Computed values

crystal & symmetry & case & method & result \\
\hline
Co$_{5}$Ni$_{2}$ & - & (001) slab, thickness ≈ 11 Å, indexed as {210} in the underlying cubic cell & PBEsol+DMFT & highest long-lived on-site d-electron moment in the paramagnetic (PM) phase 1.662 μB; max. instantaneous d moment 1.892 μB; quasiparticle mass enhancement factor m*/m$_{b}$ 2.948 \\
monoclinic Mn$_{3}$Fe$_{4}$ & C2/m, monoclinic & (100) facet, 8.0 Å thick & r2SCAN & total magnetic moment per atom 3.19 μB/atom \\
Y2Pt2Sn & P4/mbm & (100) surface, 11.4 Å film & r2SCAN+SOC & surface energy 1.45 J/m² \\
triclinic ZnCdSn$_{2}$As$_{4}$ & P1, triclinic & - & PBEsol & average volume per atom 26.5 Å3/atom \\